Computed values

compound, symmetry, system, theory, remark, result
a-InGaZnO4 at a low density of 4.75 g/cm³, -, "Zn atom (neighbours O at 1.89, 2.08, 2.10 and 2.13 Å; nearest metal Zn at 3.02 Å; 4.87 Å from the defect) at an O vacancy (charge +1; the missing O was bonded to 2 In and 1 Zn; nearest metals In at 2.0 Å, In at 2.5 Å, Zn at 2.7 Å, Ga at 3.3 Å and In at 3.6 Å)", LAK on r2SCAN geometries, a learned potential made the glass; this form is never the stable one in HSE06, net s spin on the atom (in its PAW sphere) 0.003 electrons; net p spin on the atom (in its PAW sphere) 0.002 electrons; net d spin on the atom (in its PAW sphere) 0.001 electrons
"amorphous Si2N2O with 1.7 NH2, 3.4 OH and 3.4 NH per nm²", -, "reaction N-H* + MoCl5 → N-MoCl4* + HCl, 1.18 nm² cell", optB88-vdW//r2SCAN+rVV10, r2SCAN+rVV10 missed its lab check on barriers; its edge-sharing tetrahedra may be unusually reactive; one patch of a glass that a learned potential made; the slab has a lower form, transition-state energy (relative to the separated reactants) -0.51 eV
dissociation of adsorbed AlHBr2 into adsorbed AlBr2 and H on Mo(110), -, -, RPBE//rev-vdW-DF2, -, activation barrier from the adsorbed reactant 0.08 eV; energy of the transition state relative to the gas-phase reactant -1.88 eV
low quartz (silica), -, "F–B defect pair (F_{O}–B_{Si}), charge -1, spin 1/2, about C1 symmetry, nucleus: B with 3 O at 1.43 to 1.44 Å and 1 F at 1.48 Å, part of the defect, 3.45 Å from the atom with the most spin", DD-PBE0 on HSE06 geometries, this charge is never the stable one, isotropic ¹¹B hyperfine coupling a 4.33 MHz; axial ¹¹B hyperfine coupling b (A∥ = a + 2b) 1.43 MHz; quadrupole coupling eQVzz/h of ¹¹B 1.29 MHz; net spin on the atom (in its Voronoi cell) 0.005 electrons
β-Si3N4(0001) terminated with 6.0 NH2 and 6.0 NH groups per nm², -, "reaction N-SiH(NMe2)2* + NH2 → N-Si(NMe2)2* + NH3 (hydrogen abstraction by a radical; following N-H* + SiH(NMe2)3 → N-SiH(NMe2)2* + HNMe2; the grafted Si is bonded to one NH of the surface), 1.50 nm² supercell", r2SCAN+rVV10, not checked against measurements; no saddle was found, "activation barrier (from the start of the path) 0.00 eV; overall barrier (largest rise from any state to a later one, desorption included) 0.29 eV"
"aqueous conversion of [Ce(HPO4)(H2O)8]⁺ (tricapped trigonal prismatic, doublet, ligand bound by 1 phosphoryl O, protonated at phosphoryl O) to [Ce(HPO4)(H2O)6]⁺ (capped trigonal prismatic, doublet, ligand bound by 1 phosphoryl O, protonated at phosphoryl O)", -, "balanced by liquid water; ligand, in any protonation state: phosphate", LC-ωPBE-D3(BJ)/SMD//B3LYP-D4 with no outer waters, not checked against measurements, standard Gibbs energy change at 25 °C -1.1 kJ/mol
decomposition of adsorbed CH3N to adsorbed CH3 and adsorbed N on the silicon-terminated (10-11) face of hexagonal MoSi2, -, -, optB88-vdW//rev-vdW-DF2, not checked against measurements, reaction energy (each species adsorbed separately) 0.13 eV
layered hexagonal (held flat) GaN with Ca on 12.5% of the cation sites and Ti on 12.5% of the cation sites, -, "stress-free, one quasi-random Ga36Ca6Ti6N48 cell", r2SCAN+rVV10, -, effective coordination number of Ga 3.8; mean bond length of Ga 1.972 Å; effective coordination number of Ti 4.3; mean bond length of Ti 1.987 Å; effective coordination number of Ca 4.7; mean bond length of Ca 2.269 Å
neutral Cr atom interacting with a neutral Cu atom in vacuum, -, "lowest-energy electronic solution found, vs. two non-interacting atoms", scalar-relativistic CCSD(T), "not checked against measurements; less sure, as one determinant describes the pair poorly", interaction energy (1 Å apart) 75.59 eV; interaction energy (1.1 Å apart) 47.33 eV; interaction energy (1.4 Å apart) 11.71 eV; interaction energy (1.6 Å apart) 4.168 eV
the gas-phase reaction Nb(O)Et3 → Nb(O)Et2 + Et, -, -, ωB97M(2)//PBE0-D3(BJ), not checked against measurements, bond dissociation enthalpy at 298 K 261.6 kJ/mol
the reaction SiF* + H* → HF* + Si* on Co/Si-terminated CoSi(100), -, -, rev-vdW-DF2, not checked against measurements, reaction energy (each species adsorbed separately) 1.18 eV
gaseous HfCl4, -, name: hafnium tetrachloride, CCSD(T)//ωB97X-D3(BJ), not checked against measurements, vertical ionization energy 12.06 eV; adiabatic ionization energy 11.51 eV; vertical electron affinity 0.39 eV; adiabatic electron affinity 1.14 eV; anion vertical detachment energy 2.25 eV
amorphous phase of In-Ga-Zn-O with 2:1:1 cation stoichiometry, -, "O atom (bonded to 1 In and 3 Zn; 3.19 Å from the defect) at an O vacancy (charge 0; the missing O was bonded to 1 In, 1 Ga and 2 Zn; nearest metals In at 1.5 Å, Ga at 1.8 Å, Zn at 1.8 Å, Zn at 2.8 Å and Ga at 3.7 Å)", r2SCAN, not checked against measurements; a learned potential made the glass; with the core hole its sign may differ, initial-state O 1s binding-energy shift (relative to its element's mean in the defect-free film) -0.10 eV; initial-state O 1s binding-energy shift (relative to the same atom without the defect) -0.01 eV
unsupported (0001) nanosheet of 2 cation layers taken from the wurtzite polymorph of GaN (P6_3mc), -, "bare, faces named by its polarization as cut", r2SCAN+rVV10, "not checked against measurements; the film left that phase as it relaxed, and what it became depends on the search", effective coordination number in cation layer 1 (counted from the polarization's positive face) 3.0; effective coordination number in cation layer 2 (counted from the polarization's positive face) 3.0
reaction [Sn(H2O)5]²⁺ + C6H4N3⁻ ⇌ [Sn(C6H5N3)(OH)(H2O)2]⁺ + 2 H2O in aqueous solution, -, "ligand, in any protonation state: benzotriazole", PBE0-D3(BJ)/SMD//B3LYP-D4 with no outer waters, the same calculation in ωB97M-V/SMD missed its lab check; the method's mean absolute error on like measurements is 8.8 log units, log10 of the binding constant at 25 °C 11.8
clean InN (10-10) facet, -, "reaction SiH4(g) → SiH3* + H* (dissociative adsorption; SiH3 goes to the N atom and H to the In atom) at two bonded surface atoms (bare In and bare N), 1.61 nm² surface cell", r2SCAN+rVV10, -, length of the new Si-N bond in the product 1.72 Å; length of the new H-In bond in the product 1.73 Å
F interstitial in amorphous In-Zn-O (In:Zn = 1:2), -, "defect charge -1, fluoride anion with Zn–F bonds of 2.00 Å, 2.35 Å and 2.36 Å", r2SCAN, a learned potential made the glass, "highest harmonic wavenumber of the defect's atoms, with the host held 376 cm-1; Bader charge of that F -0.82 e"
gas-phase reaction MgCp(OiPr) → MgCp + OiPr, -, -, PBE0-D3(BJ), not checked against measurements, bond dissociation enthalpy at 298 K 375.7 kJ/mol; reaction entropy at 298 K and 1 bar 144 J/(mol K)
CuAl, "C2/m, no. 12", "vacancies created by randomly removing Cu atoms, concentration 12% on the copper sublattice, 6.0 per 100 sites overall", PBEsol, -, density 5.19 g/cm³; volume change from the perfect crystal with as many sites (uncertain by 0.5 points or more) -2.6 %
"near-interface N dangling bond with mixed back bonds (two Si, one Ga) for Si3N4 on polar-oriented GaN", -, "1.4 Å into the amorphous Si3N4 from interface 1, the Ga face, (0001), of GaN against Si3N4, total charge +1, reaction: N-H + H on an anion → bare N + H2", r2SCAN + harmonic transition-state theory, one path at one site in one model; only H's modes are counted; no tunnelling; not checked against measurements, "kinetic isotope effect on the forward rate, hydrogen over deuterium (at 125 °C) 7.6; kinetic isotope effect on the forward rate, hydrogen over deuterium (at 400 °C) 3.1; kinetic isotope effect on the reverse rate, hydrogen over deuterium (at 125 °C) 1.9; kinetic isotope effect on the reverse rate, hydrogen over deuterium (at 400 °C) 1.8"
bare Cu(111) surface, -, "reaction acetone → C3H5O* + H* (by C-H scission), 10 Pa gas pressure, 0.88 nm² cell", transition-state theory on r2SCAN+rVV10, this method missed its lab check on sticking probabilities; assumes that the H is carried off, "log10 of the net rate per site in s⁻¹, ignoring competing reactions (150 °C) -2.1; log10 of the net rate per site in s⁻¹, ignoring competing reactions (250 °C) -1.7; log10 of the net rate per site in s⁻¹, ignoring competing reactions (350 °C) -1.4; log10 of the net rate per site in s⁻¹, ignoring competing reactions (450 °C) -1.2"
bare Ru(0001), -, "reaction Ru(tmm)(CO)3 → Ru(tmm)(CO)2* + CO* (Ru(tmm)(CO)3 = tricarbonyl(trimethylenemethane)ruthenium) at a full inhibitor layer of isopropanol (bound by iPrOH → C3H7O* + ½ H2; 3.8 per nm²), 1.57 nm² cell", rev-vdW-DF2//r2SCAN+rVV10, "not checked against measurements; from a constrained structure, not a true saddle; the inhibitors move aside, over an unknown barrier; the top may be a constrained point on the way into the layer", "transition-state energy (relative to the separated reactants) 1.08 eV; shift of the transition-state energy by the inhibitor (inhibited less uninhibited surface, each at its best site) 4.42 eV"
chlorinated m-HfO2(-111) with 9.2 Cl/nm², -, "reaction Hf(hfac)2* + 2 Cl* → Hf vacancy + HfCl2(hfac)2(g) at a top Hf atom (originally bonded to 4 O and 3 Cl), 1.31 nm² surface cell", rev-vdW-DF2//r2SCAN+rVV10, not checked against measurements; includes the strain of a crowded layer; may include a rearrangement of the surface, desorption energy of the etch product 1.30 eV
lone tungsten atom on a free-standing one-layer 1H-MoSe2 membrane with one missing Se atom in the top face, -, adsorbed from above, r2SCAN+rVV10, -, Bader charge of W 0.53 e; Hirshfeld moment of W 0.00 μB; net spin moment 0 μB; shortest W-Mo distance 2.41 Å; shortest W-Se distance 2.63 Å
ordered Hf0.5Zr0.5O2, "Pc, no. 7", "H–F defect pair (H_{i}–F_{O}), polar orthorhombic phase, Hf and Zr in alternate (001) planes, charge +1, spin 1/2, on the O site with 1 Hf and 2 Zr at a mean 2.11 Å, about C1 symmetry, nucleus: F with 2 Zr at 2.20 to 2.30 Å, 1 Hf at 2.25 Å and 1 O at 2.46 Å, part of the defect, 2.2 Å from the atom with the most spin", DD-PBE0 on HSE06 geometries, this charge is never the stable one, isotropic ¹⁹F hyperfine coupling a -2.98 MHz; axial ¹⁹F hyperfine coupling b (A∥ = a + 2b) 7.39 MHz; net spin on the atom (in its Voronoi cell) 0.016 electrons
CuCl2(001), -, "reaction Cu* + 2 Cl* + 2 CO(g) → Cu vacancy + CuCl2(CO)2(g) at a top Cu atom (originally bonded to 4 Cl), 1.67 nm² surface cell", HSE06-D3(BJ)//r2SCAN+rVV10, not checked against measurements; a lower magnetic state may exist; its electronic state is in doubt, overall reaction energy per atom removed 2.74 eV
dissociative electron capture by gaseous GeH2Cl to give GeHCl⁻ and atomic hydrogen, -, -, CCSD(T)//ωB97X-D3(BJ), not checked against measurements, thermochemical threshold energy at 0 K 0.63 eV
Al7BN8, Cm, "vanadium (V, which isn't a vacancy) on Al's site, an ordered alloy, on the 4b site with 4 N neighbours at a mean 1.90 Å", DD-RSH-CAM, less sure for a partly filled d or f shell; the carriers may be the host's own; a charge may not be stable; this method missed its lab check, transition level above valence band (-1/-2) 5.44 eV; transition level below conduction band (-1/-2) 0.48 eV
the transition state of the gas-phase oxidative addition Ru(chd)(CO)2 + H2O → RuH(chd)(OH)(CO)2, -, "singlet path; chd: 1,3-cyclohexadiene", ωB97X-D3(BJ), -, O-H distance (breaking bond) 1.56 Å; O-H Mayer bond order (breaking bond) 0.24; Ru-O distance (forming bond) 2.14 Å; Ru-O Mayer bond order (forming bond) 0.62; Ru-H distance (forming bond) 1.59 Å; Ru-H Mayer bond order (forming bond) 0.62
AlN(10-10) passivated with one NH2 group on every outermost Al and one H atom on every outermost N, -, "band of the rock of CH3 bonded to C (mixed with the rock of CH3 bonded to N; the highest in wavenumber of 3 such; 3 modes per cell) at the reacting site after the step N-H* + Hf(NEtMe)4 → N-Hf(NEtMe)3* + HNEtMe, cell area 0.9 nm²", PBEsol, not checked against measurements; the product may have lower forms, "infrared intensity (per cell, field normal to the surface) 3.7 km/mol"
aqueous-phase [Bi(H3SiO4)(H2O)7]2+, -, "dodecahedral, singlet, ligand bound by 1 O, protonated at O ×3; ligand, in any protonation state: silicate", ωB97M-V/SMD//B3LYP-D4 with no outer waters, -, Wiberg bond order from Bi to the ligand's O 0.52; lowest Wiberg bond order from Bi to water 0.14; highest Wiberg bond order from Bi to water 0.23
L21 Cu2TiAl, -, -, HSE06, not checked against measurements, product ρλ of resistivity and mean free path (constant mean free path) 11.5 ×10⁻¹⁶ Ω m²